compound	symmetry	method	result
tetragonal Y2CoCu3Ga4	P-4m2	r2SCAN	mean Bader basin volume (Y) 15.8 Å³; mean Bader basin volume (Co) 15.7 Å³; mean Bader basin volume (Cu) 16.6 Å³; mean Bader basin volume (Ga) 17.5 Å³
Nb2Ni9Ag	P4/mmm	r2SCAN	mean Bader basin volume (Nb) 12.1 Å³; mean Bader basin volume (Ni) 11.7 Å³; mean Bader basin volume (Ag) 14.7 Å³
triclinic CuRhCl4	P-1	r²SCAN+rVV10	mean Bader basin volume (Cu) 13.7 Å³; mean Bader basin volume (Rh) 13.4 Å³; mean Bader basin volume (Cl) 23.5 Å³
monoclinic Y2Mg3Zn2	C2/m	r2SCAN	mean Bader basin volume (Y) 19.5 Å³; mean Bader basin volume (Mg) 16.4 Å³; mean Bader basin volume (Zn) 36.6 Å³
tetragonal ZrCd	P4/nmm	r2SCAN	mean Bader basin volume (Zr) 20.8 Å³; mean Bader basin volume (Cd) 22.9 Å³
hexagonal CaLa5Sn3	P63/mcm	r2SCAN	mean Bader basin volume (Ca) 17.9 Å³; mean Bader basin volume (La) 27.8 Å³; mean Bader basin volume (Sn) 44.5 Å³
Y4CuSn8	Pmm2	r2SCAN	mean Bader basin volume (Y) 17.4 Å³; mean Bader basin volume (Cu) 16.9 Å³; mean Bader basin volume (Sn) 30.3 Å³
tetragonal La2RuAuC	P4/mmm	r2SCAN	mean Bader basin volume (La) 21.8 Å³; mean Bader basin volume (Ru) 23.3 Å³; mean Bader basin volume (Au) 31.3 Å³; mean Bader basin volume (C) 12.7 Å³
tetragonal Ca2NiAu3Ga4	P-4m2	r2SCAN	mean Bader basin volume (Ca) 14.1 Å³; mean Bader basin volume (Ni) 16.8 Å³; mean Bader basin volume (Au) 27.0 Å³; mean Bader basin volume (Ga) 16.7 Å³
hexagonal KLiSO4	-	r2SCAN	mean Bader basin volume (K) 19.7 Å³; mean Bader basin volume (Li) 3.0 Å³; mean Bader basin volume (S) 3.5 Å³; mean Bader basin volume (O) 17.2 Å³
La2MgSb2	P4/mbm	r²SCAN+rVV10	mean Bader basin volume (La) 24.9 Å³; mean Bader basin volume (Mg) 18.1 Å³; mean Bader basin volume (Sb) 41.5 Å³
CsMnSb	P4/nmm	r²SCAN+rVV10	mean Bader basin volume (Cs) 39.3 Å³; mean Bader basin volume (Mn) 17.1 Å³; mean Bader basin volume (Sb) 43.1 Å³
AgCrTiS4	Cm	r2SCAN	mean Bader basin volume (Ag) 18.2 Å³; mean Bader basin volume (Cr) 9.5 Å³; mean Bader basin volume (Ti) 8.8 Å³; mean Bader basin volume (S) 24.0 Å³
tetragonal HfTiCu	I4mm	r2SCAN	mean Bader basin volume (Hf) 19.4 Å³; mean Bader basin volume (Ti) 12.6 Å³; mean Bader basin volume (Cu) 18.5 Å³
orthorhombic C5H5AuClOP	Fdd2	r²SCAN+rVV10	mean Bader basin volume (Au) 27.1 Å³; mean Bader basin volume (H) 5.2 Å³; mean Bader basin volume (C) 11.7 Å³; mean Bader basin volume (P) 14.1 Å³; mean Bader basin volume (O) 16.2 Å³; mean Bader basin volume (Cl) 29.9 Å³
trigonal CaSn(PO4)2	P-3	r2SCAN	mean Bader basin volume (Ca) 13.2 Å³; mean Bader basin volume (Sn) 9.4 Å³; mean Bader basin volume (P) 2.7 Å³; mean Bader basin volume (O) 14.7 Å³